YMoC2 [Pnma, No. 62], at the r2SCAN equilibrium geometry, lattice constants ordered b < a < c by LAK -> product ρλ of resistivity and mean free path (constant mean free path, along a) 28.6 ×10⁻¹⁶ Ω m², product ρλ of resistivity and mean free path (constant mean free path, along b) 16.8 ×10⁻¹⁶ Ω m², product ρλ of resistivity and mean free path (constant mean free path, along c) 21.1 ×10⁻¹⁶ Ω m², product ρλ of resistivity and mean free path (constant mean free path, from the conductivity's mean over directions) 21.1 ×10⁻¹⁶ Ω m²
pristine W(110), surface W atom (bonded to 10 W, and to N of the adsorbate; 0.1 Å above the adsorbate-free surface's top heavy atom; one of 4 alike) beside reacted Ta(NMe2)5 (split into C8H24N4Ta (on W) and C2H6N (on W)), 0.88 nm⁻² coverage by RPBE ΔSCF on r2SCAN+rVV10 geometries (remark: its lab check passed, but had no case like this; other products may be lower) -> core-level W 4f7/2 binding energy (from the Fermi level, calibrated to one measured line) 31.23 eV, core-level W 4f7/2 binding-energy shift (relative to the substrate's own line) -0.16 eV
orthorhombic-phase Hf0.5Zr0.5O2 with TiN(111) top and bottom electrodes and 5.6 O atoms added per nm², Zr atom (bonded to 6 O at 2.06 to 2.38 Å; 2.1 Å from the defect's centre; 2.8 Å into the orthorhombic Hf0.5Zr0.5O2 from the electrode's outer plane that the polarization points away from) at an O vacancy (3.8 Å into the orthorhombic Hf0.5Zr0.5O2 from the electrode's outer plane that the polarization points away from) in a stack by LAK ΔSCF on r2SCAN geometries (remark: atoms' shifts narrowly missed their lab check; one small model of the interface; the oxide has a head-to-head domain wall; a final state screened by an electron from the metal, up to 1 eV under the poorly screened one; the oxide's binding energies are probably too high) -> difference of the Zr 3d binding energy from that of gaseous ZrF4 (the solid's counted from the Fermi level, and the gas's from the vacuum level) -9.31 eV
amorphous SiO2 with 4.1 OH per nm², reaction O-H* + HfCl4 → O-HfCl3* + HCl at a full inhibitor layer of acetic acid (bound by AcOH + OH* → C2H3O2* + H2O; 3.4 per nm²), less one molecule per cell,, 1.45 nm² cell, gas at 10 Pa by transition-state theory on optB88-vdW//r2SCAN+rVV10 (remark: not checked against measurements; one patch of a glass that a learned potential made; the slab has a lower form; with estimated vibrations) -> log10 of the net rate per site in s⁻¹, ignoring competing reactions (150 °C) 3.9, log10 of the net rate per site in s⁻¹, ignoring competing reactions (250 °C) 3.9, log10 of the net rate per site in s⁻¹, ignoring competing reactions (350 °C) 3.4
Ni3Al [Pm-3m, No. 221], one O atom captured by the Ni monovacancy, O in 4-fold Ni coordination by r2SCAN (remark: run without spin, though r2SCAN would give the crystal moments) -> Bader charge of O -1.02 e, Bader volume of O 9.3 Å³
bare α-Al2O3(0001), ordered monolayer of the phosphonic acid C4H11O3P (R-PO(OH)2 → RPO3H* + H*, R = butyl, H* on a surface anion), 3.41 molecules per nm², 2 per cell by r2SCAN+rVV10 on rev-vdW-DF2 geometries (remark: this kind of calculation missed its lab check; such changes were mostly too negative; protons moved, so the layer isn't quite the equation's product; includes a rearrangement of the surface) -> change in work function on coating (the step in the vacuum level, with no band bending) -0.44 eV
C vacancy near the SiO2/4H-SiC interface, with SiO2 on both polar faces, site bound to 4 Si in 4H-SiC, 3.8 Å from interface 1, where its (0001) silicon face meets SiO2 by HSE06 (remark: one site in one model; this method missed its lab check) -> transition level above valence band of 4H-SiC (-1/-2) 2.63 eV, transition level below conduction band of 4H-SiC (-1/-2) 0.51 eV, transition level above valence band of amorphous SiO2 (-1/-2) 4.75 eV, transition level below conduction band of amorphous SiO2 (-1/-2) 2.72 eV
gas-phase dissociative ionization e⁻ + PCl2(OtBu) → PCl2⁺ + OtBu + 2 e⁻ by B2GP-PLYP-D3(BJ)//ωB97X-D3(BJ) (remark: not checked against measurements) -> thermochemical threshold energy at 0 K 12.31 eV
GaAs [F-43m, No. 216], As primary knock-on atom (PKA), E_PKA = 15.7 eV, one run, T = 0 K, 144 atoms, CN = 4 (Ga), initial velocity along [0.17 -1 0.01], 48° off the PKA→bonded neighbor vector, impact parameter b = 1.6 Å to Ga 4.4 Å ahead by HSE06 on r2SCAN geometries (remark: not checked against measurements) -> potential energy over the perfect crystal's (at the trajectory's highest frame) 12.59 eV
Mo(CO)6/H/Si0.5Ge0.5(100)-(2×1) with 1 ML H, i.e. one H per surface dimer atom, molecular adsorbate, areal density 0.82 nm⁻² by ωB97M-V//r2SCAN+rVV10 (remark: not checked against measurements; one random arrangement of the alloy) -> adsorption energy (negative if bound) -0.52 eV
a Si dangling bond (backed by three O) near the interface of SiO2 on Si0.75Ge0.25(001) strained to Si, 3.6 Å into the amorphous SiO2 from interface 2, total charge 0, reaction: Si-H + HF → Si-F + H2 by HISS (remark: one path at one site in one model; not checked against measurements) -> energy of the initial state relative to the neutral passivated site alone and HF in the gas -0.36 eV, energy of the transition state relative to the neutral passivated site alone and HF in the gas 1.51 eV, reaction energy from separated reactants to separated products -1.36 eV
anatase TiO2 co-doped with 1 N and 1 F on O sites per 16 formula units, stress-free Pmm2 phase, lowest-energy configuration sampled, parent anatase axes ordered a ≤ b by PBEsol on r2SCAN+rVV10 geometries (remark: not checked against measurements) -> mean Born effective charge of F along a -0.80 e, mean Born effective charge of F along b -3.31 e, mean Born effective charge of F along c -1.45 e, mean Born effective charge of N along a -0.97 e, mean Born effective charge of N along b -5.78 e, mean Born effective charge of N along c -3.54 e
BN [F-43m, No. 216], H interstitial paired with Si at the B position, charge 0, atom: N with 3 B at 1.52 to 1.60 Å and 1 Si at 1.71 Å, 1.7 Å from the defect by r2SCAN -> Bader charge of N (ground state) -2.26 e, change in the Bader charge of N (from the perfect crystal) -0.07 e
native copper oxide modeled as Cu2O(100) with 5.6 bridging OH nm⁻², reaction Ru(cymene)(chd) → Ru(cymene)* + chd (with one of the surface's OH pulled off it and onto the Ru in the product's settled form; Ru(cymene)(chd) = (1,3-cyclohexadiene)(p-cymene)ruthenium), cell footprint 1.43 nm², gas pressure set to 10 Pa by transition-state theory on r2SCAN+rVV10 (remark: this method missed its lab check on sticking probabilities; a higher saddle may lie on the way; a lower path may exist; crowded by its periodic images; the saddle may be that of another motion; with estimated vibrations) -> log10 of the net rate per site in s⁻¹, ignoring competing reactions (150 °C) -18.9, log10 of the net rate per site in s⁻¹, ignoring competing reactions (250 °C) -15.6, log10 of the net rate per site in s⁻¹, ignoring competing reactions (350 °C) -13.6, log10 of the net rate per site in s⁻¹, ignoring competing reactions (450 °C) -12.1
low-density amorphous InGaZnO4 (5.53 g/cm³), O atom (of a hydroxyl; neighbours In at 2.26 Å (which has 6 O), In at 2.30 Å (6 O), In at 2.46 Å (6 O); H at 0.970 Å; 0.97 Å from the defect) at interstitial H (charge -1; as a hydroxyl; nearest metals In at 2.5 Å, In at 2.7 Å, Zn at 2.7 Å, In at 2.7 Å and In at 2.9 Å) by HSE06 ΔSCF on r2SCAN geometries (remark: a learned potential made the glass; metals trap two of the electrons, and in HSE06 such forms are almost never as stable as charge +1; includes a lasting rearrangement of the glass; without the cell's charged background, about 0.2 eV higher per unit of positive charge) -> core-level O 1s binding-energy shift (relative to its element's mean in the defect-free film) 0.69 eV
gaseous BMe2(OMe) by PBE0-D3(BJ) -> dipole moment 1.32 D, HOMO energy -8.10 eV, calculated HOMO-LUMO gap 7.89 eV, zero-point energy 315.4 kJ/mol, standard entropy at 298 K 347 J/(mol K), harmonic wavenumber of the strongest infrared band 1377 cm-1